[TPSS] Mg5HgO6 (Cmmm): volume = 11 Å³/atom
[GGA-PBE] Cs2SnGeI6 (P4/m), -1% uniaxial strain along [001] (remark: doubtful): energy relative to the unstrained cell = 0.453 meV/atom
[LDA (VWN)] rock-salt HgS (remark: doubtful: it includes the strain energy of another functional's geometry): energy relative to the P3221 structure = 83.15 meV/atom
[DFT-LDA] ScIn2GaN4 (P3m1): volume = 14 Å³/atom